DFT results

Q: What does DFT-PBEsol give for Ag2ScInS4 [I-4] ([001]–[100] shear strain: +1.2%)?
A: The strain-induced change in total energy is 0.160 meV per atom and the shear component of the stress tensor is 0.182 GPa.

Task: estimate the DFT-r2SCAN result for arsenopyrite-type FeAsTe (-2% uniaxial deformation along [010]).
Answer: strain-induced change in total energy 6.472 meV per atom and σ (uniaxial, tension positive) -5.899 GPa